Simulation summary

Within rSCAN, hexagonal GaP(10-10) (13.4 Å film) is found to have an E_vac − E_CBM of 3.9 eV. As measured, GaP (zincblende, F-43m) has an electron affinity of 3.8 eV (298 K).
An atomically thin sheet of HfPtSSe₃ (space group #6) (1 layer) was studied in HSEsol (remark: doubtful), where its E_vac − E_CBM equals 4.6 eV.
Within WC, an atomically thin sheet of As₂Sb₂Br₅ClI₆ (remark: doubtful) is found to have an E_vac − E_CBM of 4.3 eV.
A film with its surfaces parallel to the (110) planes of PbS (about 8 Å thick, with Zn for the outermost Pb) was studied in DFT (LDA), where its E_vac − E_CBM equals 5.4 eV.
Within HSE03, Pb₅S₄Te(11-20) (space group #166) (4.3 Å film) is found to have an E_vac − E_CBM of 3.1 eV.
Within hybrid DFT (HSE06), ScCu₂InO₄(11-20) (space group #164) (8.1 Å film) is found to have an E_vac − E_CBM of 3.2 eV.
An atomically thin sheet of alpha-MgCl₂ (4 layers) was studied in PBE+D3(BJ), where its E_vac − E_CBM equals 2.3 eV.
Within DFT (LDA), an atomically thin sheet of HfZrS₄ (space group #12) (1 layer) is found to have an E_vac − E_CBM of 5.5 eV.
Within DFT-PBE, a sheet of BP (space group P63/mmc) (1 layer) is found to have an E_vac − E_CBM of 4.1 eV.
Within r2SCAN+D3(BJ)-ATM, HfTiO₄(001) (space group #13) (10.2 Å film) is found to have an E_vac − E_CBM of 3.9 eV.
The (100) surface of HfO2 (space group Pca21) (5.2 Å film) was studied in HSEsol, where its E_vac − E_CBM equals 3.0 eV. As measured, HfO2 (phase not stated) has an electron affinity of 2.5 eV.
A sheet of SnBiSbS4 was studied in DFT (LDA) (remark: doubtful), where its E_vac − E_CBM equals 5.5 eV.
An atomically thin sheet of Sc₂Sb₂S₃Te₃ (space group #8) (2 layers) was studied in DFT (LDA), where its E_vac − E_CBM equals 4.5 eV.
Within rVV10, a sheet of MoSeTe (space group P3m1) (1 layer) (remark: doubtful) is found to have an E_vac − E_CBM of 4.3 eV.
Within DFT (LDA), Ga₃PAs₂(010) (space group #44) (18.0 Å film) is found to have an E_vac − E_CBM of 4.4 eV.
Within r2SCAN+D4, InF₃(11-20) (space group #167) (8.1 Å film) is found to have an E_vac − E_CBM of 6.2 eV.
The (010) surface of In4GaSb5 (space group Cm) (7.0 Å film) was studied in DFT-PBE, where its E_vac − E_CBM equals 4.3 eV.
The (110) surface of rock-salt RbBr (space group Fm-3m) (7.4 Å film) was studied in DFT-PBE, where its E_vac − E_CBM equals 1.8 eV.
CdZnSSe(11-20) (space group #160) (8.2 Å film) was studied in HSE06@PBE, where its E_vac − E_CBM equals 3.9 eV.
A film with its surfaces parallel to the (110) planes of CdTe (about 12 Å thick) was studied in DFT-PBE, where its E_vac − E_CBM equals 4.0 eV.
A sheet of PtPI (space group P3m1) (1 layer) was studied in DFT (LDA) (remark: doubtful), where its E_vac − E_CBM equals 3.9 eV.
Within hybrid DFT (HSE06), InAs(001) (space group #205) (11.1 Å film) is found to have an E_vac − E_CBM of 4.2 eV. Experimentally, InAs (cubic, F-43m) has an electron affinity of 4.9 eV.
anticotunnite Na₂S(001) (16.6 Å film) was studied in DFT-PBE, where its E_vac − E_CBM equals 2.0 eV.
Within optB86b-vdW, thortveitite-type In₂Ge₂O₇(110) (16.0 Å film) is found to have an E_vac − E_CBM of 6.1 eV.